Calculated properties

Task: estimate the r2SCAN+rVV10 result for a sheet of Bi2S2Te (R-3m) (1 layer).
Answer: electron affinity 4.8 eV

Q: What does BLYP give for a (10-10)-oriented surface of Cs2Sb2Al2O7 (P-3m1) (9.9 Å thick film)?
A: The electron affinity is 2.4 eV.